MoSe (P63/m, #176) by DFT-r2SCAN → total magnetic moment per atom 0.00 μB/atom
YRh2Si (P63/mmc) by r²SCAN+rVV10 → total magnetic moment per atom 0.00 μB/atom
GeP4Rb2Zn3 (C222, #21) by DFT-r2SCAN → total magnetic moment per atom 0.00 μB/atom
AsCuGeSe (Pca21, #29) by DFT-r2SCAN → total magnetic moment per atom 0.00 μB/atom
Al31AuO48 (R3, #146) by PBE0 (remark: the magnetic order is undecided) → total magnetic moment per atom 0.03 μB/atom
BeF5MnNa (P-1, #2) by r²SCAN+U → total magnetic moment per atom 0.00 μB/atom
B4HfIr3 (P63/m, #176) by DFT-r2SCAN → total magnetic moment per atom 0.00 μB/atom
Cu4Al4(SO4)7(SeO4) (Cm) by r²SCANh → total magnetic moment per atom 0.00 μB/atom
Ag2GeLi2 (R-3m, #166) by DFT-r2SCAN → total magnetic moment per atom 0.00 μB/atom
Fe14GaSi (P4/mmm, #123) by DFT-r2SCAN → total magnetic moment per atom 2.31 μB/atom
K2O7TeU (P21/c, #14) by r²SCAN+rVV10 → total magnetic moment per atom 0.00 μB/atom
TbPd5Ge (P4/mmm) by DFT-PBEsol (remark: 4f moments left out) → total magnetic moment per atom 0.00 μB/atom
GeLi2Te3 (Cmc21, #36) by r²SCAN+rVV10 → total magnetic moment per atom 0.00 μB/atom
AlMn4V3 (Im-3m, #229) by DFT-r2SCAN → total magnetic moment per atom 0.50 μB/atom
CHf6 (P-31m, #162) by DFT-PBEsol → total magnetic moment per atom 0.00 μB/atom
Mn4NdSi2 (Cmmm, #65) by DFT-r2SCAN (remark: 4f moments left out) → total magnetic moment per atom 0.00 μB/atom
Al6In17O36Sc (P1, #1) by DFT-r2SCAN → total magnetic moment per atom 0.00 μB/atom
V4Zn5 (I4/mmm, #139) by DFT-r2SCAN → total magnetic moment per atom 0.00 μB/atom
Fe2Co13 (P-1) by r²SCAN+rVV10 → total magnetic moment per atom 1.95 μB/atom
TiS2 (P-3m1) by DFT-r2SCAN → total magnetic moment per atom 0.00 μB/atom
GaNa2Pt3 (R-3m, #166) by DFT-r2SCAN → total magnetic moment per atom 0.00 μB/atom
GeSc6Te5 (C2/m, #12) by DFT-r2SCAN → total magnetic moment per atom 0.00 μB/atom
Ga2SrTe4 (Cccm, #66) by DFT-r2SCAN → total magnetic moment per atom 0.00 μB/atom
CdN16Nb15 (Fmm2, #42) by DFT-r2SCAN → total magnetic moment per atom 0.00 μB/atom
CoNiSi4 (R-3m, #166) by DFT-PBEsol → total magnetic moment per atom 0.00 μB/atom
Al24Ca16Cr3O64Sb (I-4, #82) by DFT-r2SCAN → total magnetic moment per atom 0.01 μB/atom
Cu5GeSc6 (Immm, #71) by DFT-r2SCAN → total magnetic moment per atom 0.00 μB/atom
SrAuAl4Ge2 (P4/mmm) by DFT-r2SCAN → total magnetic moment per atom 0.00 μB/atom
BLiMgN2 (I-4m2, #119) by DFT-r2SCAN → total magnetic moment per atom 0.00 μB/atom
ordered Mg0.5Cd0.25Zn0.25Se (I-42m, #121) by r²SCAN+rVV10 → total magnetic moment per atom 0.00 μB/atom
In11O48TiW12 (Cmmm, #65) by r²SCAN+U (remark: the magnetic order is undecided) → total magnetic moment per atom 0.18 μB/atom
Co4Ga3Sn (R-3m, #166) by DFT-r2SCAN (remark: the magnetic order is undecided) → total magnetic moment per atom 0.00 μB/atom